{"formula": "Ga2NAs", "sg": "No. 156", "case": "neutral interstitial As, 36-atom supercell, referenced to the pure elements", "xc": "DFT (LDA)", "remark": "doubtful: it includes the strain energy of another functional's geometry", "ΔEf [eV]": 0.75}